Simulation summary

Formula; Space group; experiment; Method; Result
SiF4; I-43m; density = 2.12 g/cm³ (cubic); r2SCAN meta-GGA; "density 2.23 g/cm³; energy above competing phases -3342 meV/atom; cohesive energy 5.02 eV/atom"
pyrochlore Y2Hf2O7; Fd-3m, #227; -; r2SCAN meta-GGA; volume 13.0 Å³/atom